DFT results

Calculations on a CoNi₄Sb₄Te(010) slab (Cmcm, orthorhombic) (slab: large) with r2SCAN yield an adsorption energy E_ads of H at the r2SCAN level of -0.34 eV, an adsorption energy E_ads of S at the r2SCAN level of -0.11 eV and a r²SCAN adsorption energy difference ΔE_H* − ΔE_S* of -0.23 eV.
Calculations on MoTe (P6/m) (no spin) with r2SCAN yield a V/N of 40.3 Å^3/atom.
Calculations on LiBS₂ (I4̄2d, tetragonal) with r2SCAN yield a computed E_g (direct) of 2.82 eV.
With r2SCAN, we obtain for Ni₃AuN (Pm3̄m, cubic) an E_f of -0.04 eV/atom.